DFT results

- Ni7W (Fm-3m): LDA (VWN) (remark: doubtful) net magnetization 0.00 Bohr magnetons per atom